First-principles data

| Formula | Symmetry | Case | Functional | Remark | Result |
|---|---|---|---|---|---|
| palladium (Pd) | Fm-3m, No. 225 | N interstitial, minimum-energy position, for NH3 decomposing to dissolved N and free H2 | PBEsol on rescaled r2SCAN geometries | the same calculation in r2SCAN missed its lab check on heats of solution; run without spin, though r2SCAN would give the crystal moments | heat of solution without zero-point correction 2.33 eV; E_sol incl. r2SCAN ZPE 1.90 eV |
| Heusler MgNi2In | - | - | TASK | not checked against measurements | ρ₀λ figure of merit in the constant-mean-free-path approximation 7.59 ×10⁻¹⁶ Ω m² |
| amorphous InGaZnO4 of low density (5.53 g/cm³) | - | Ga atom (bonded to 4 O; 3.93 Å from the defect) at interstitial H (charge +1; as a hydroxyl; nearest metals Zn at 2.4 Å, Ga at 2.6 Å, Ga at 2.6 Å, In at 3.1 Å and Zn at 3.2 Å) | LAK on r2SCAN geometries | such values missed their lab check; a learned potential made the glass | C_Q (e²qQ/h) of ⁷¹Ga -16.0 MHz |
| amorphous In-Ga mixed oxide with a molar In-to-Ga ratio of 3:1 | - | In atom (neighbours O at 2.03, 2.11, 2.15 and 2.27 Å; H at 1.83 Å; nearest metal Ga at 3.04 Å; 1.83 Å from the defect) at interstitial H (charge -1; as H on metal; nearest metals In at 1.8 Å, In at 2.0 Å, Ga at 2.4 Å, In at 2.9 Å and In at 3.5 Å) | r2SCAN | such values missed their lab check, which had only other elements; a learned potential made the glass; usually not the lowest form at this charge; includes a lasting rearrangement of the glass; the sign means little, as η is near 1 | ¹¹⁵In nuclear quadrupole coupling constant (C_Q) -287 MHz; quadrupolar asymmetry 0.90 |
| aqueous Zr-O scission with OH⁻ as the etching species (Zr(OH)2F-OZr(OH)3 cluster for ZrO2) | - | 3 extra explicit H2O, [etchant] = 1 M, hydrolysis pathway | PBE0-D3(BJ)/SMD//B3LYP-D4 | this method missed its lab check; the metal has fewer neighbors than in many solids, so may react far more easily than its film; the metal may hold too few waters; ωB97M-V's barriers on metals are below measured ones; forms with a further bridge, which can be much lower, were left out | effective activation Gibbs energy at 25 °C (maximum rise above the lowest preceding minimum, reactants included) 46.3 kJ mol⁻¹; lg(k/s⁻¹) per bond from Eyring theory at 25 °C and c(etchant) = 1 mol/L 4.7 |
| H2 on the (110) surface of molybdenum precovered with 8.9 chlorine atoms per nm² | - | supercell area of 1.12 nm² | rev-vdW-DF2 | this method missed its lab check on clean surfaces; it may split as it lands; it binds differently on the clean surface | E_ads − E_ads(clean surface), positive if weaker 0.35 eV |
| polar Pca2₁ ZrO2 with cation-site fractions of 6.25% Sc and 6.25% Nb | - | 0 GPa, Zr28Sc2Nb2O64 quasirandom supercell, single configuration | r2SCAN | - | direction-averaged clamped-strain static permittivity 26.7; clamped static relative permittivity along a (long axis) 22.4; static dielectric constant along b at fixed strain 28.9; ε33^S (static, polar axis c) 28.7 |
| clean RuAl(110) | - | N atom (bonded to 2 C and Zr, and to Al of the surface) of intact adsorbed ZrCp(NMe2)3, at a coverage of 1.00/nm² | r2SCAN+rVV10 | - | bond length d(N-C) 1.45 Å; bond length d(N-Zr) 2.17 Å; adsorbate–surface N–Al bond length 2.25 Å; vertical distance above the highest heavy atom of the adsorbate-free surface 2.3 Å |
| sapphire (alumina) | - | H interstitial neighboring a La atom occupying an Al lattice site, charge -1, C1 symmetry, local vibrational mode: the 2nd highest of 3 | RPBE at r2SCAN's lattice | - | harmonic vibrational frequency (80-site supercell, single k-point) 1414 cm⁻¹ |
| methylated amorphous SiO2 (a model of SiOCH), with 2.8 Si-CH3 and 1.4 OH per nm², carrying the product of O-H* + Ru(tmm)(CO)3 → O-Ru(CO)3(tmm·H)* | - | reaction Ru(CO)3(tmm·H)* + H2 → RuH(CO)3* + tmm·H2, surface cell area 1.45 nm², p = 10 Pa | transition-state theory on rev-vdW-DF2//r2SCAN+rVV10 | not checked against measurements; one patch of a glass that a learned potential made; the precursor's own reaction is doubtful; the slab may have a lower form | activation energy of the reaction from the adsorbed state, from the local Arrhenius slope at 250 °C 1.13 eV; log10 k_fwd (k_fwd in s⁻¹, adsorbed reactant) at 250 °C -0.5; log10 of the backward rate constant (s⁻¹) at 250 °C -2.2; Arrhenius activation energy for product desorption into the gas phase at 250 °C 1.25 eV; log10 of the first-order rate constant for desorption of the gaseous product in s⁻¹ at 250 °C 5.5; log10 of the fraction of impinging molecules that react at 250 °C -13.4 |
| loss of one H atom from adsorbed CH3NH to the surface, forming CH2NH* and H*, on Si-terminated MoSi2(112) in the tetragonal phase | - | - | rev-vdW-DF2 | - | length of the breaking C-H bond in the transition state 1.80 Å; absolute value of the transition-state imaginary frequency, frozen slab 629 cm⁻¹; total net Bader charge of the adsorbed species in the TS geometry -0.78 e; ZPVE correction to the forward barrier height -0.14 eV |
| CH3NC(CH3)O(ads) → CH3C(O)NCH2(ads) + H(ads) on the Ru(0001) surface | - | - | rev-vdW-DF2 | this method missed its lab check | ETS − EIS, with the adsorbed reactant as initial state 0.51 eV |
| OH/H-terminated Si(100)-(2×1) (one of each per dimer, all OH on the same side of the dimer row) | - | Cl atom (bonded to Mo; one of 2 alike) of intact adsorbed MoO2Cl2, at a coverage of 0.85/nm² | r2SCAN ΔSCF on r2SCAN+rVV10 geometries | not checked against measurements; at best metastable, as a reacted form is lower; less sure, as electrons probably drifted into a level that the hole pulls down | ΔEB(Cl 2p3/2) relative to Mo-bonded Cl in MoO2Cl2 gas -2.83 eV; Cl 2p3/2 core-level shift minus its initial-state part, relative to Cl bonded to Mo in gas-phase MoO2Cl2 -1.65 eV |
| bare NiAl(110) | - | surface Al atom (bonded to 6 Ni and 4 Al, and to Co of the adsorbate; level with the adsorbate-free surface's top heavy atom) beside intact adsorbed CoCp(CO)2, coverage 1.08 per nm² | RPBE ΔSCF on r2SCAN+rVV10 geometries | its lab check passed, but had no case like this; its calibration, in a metal, may not carry over | Al 2p3/2 binding energy (referenced to the Fermi level, calibrated to one measured line) 72.44 eV |
| the gas-phase ion-pair formation e⁻ + GeMe2Et → GeMeEt⁺ + CH3⁻ + e⁻ | - | - | PBE0-D3(BJ)//ωB97X-D3(BJ) | not checked against measurements | thermochemical reaction threshold ΔE(0 K) 9.77 eV |
| hydroxylated (001) surface of monoclinic HfO2 with 7.6 bridging OH groups per nm² | - | O atom (in C6H17HfN2O; bonded to H and Hf, and to Hf of the surface) of the adsorbed product of the step O-Hf(NEtMe)3* + H2O → O-Hf(NEtMe)2(OH)* + HNEtMe (earlier: Hf(NEtMe)4 binds at O-H and loses NEtMe as HNEtMe), at a coverage of 0.95/nm² | r2SCAN on r2SCAN+rVV10 geometries | the product may have lower forms | ground-state Bader charge of O -1.31 e; final-state partial charge on O from Bader analysis, including the charge of the core hole -0.82 e; screening electrons gained by the adsorbate with the core hole (Bader count, which overstates charge transfer) 0.19 |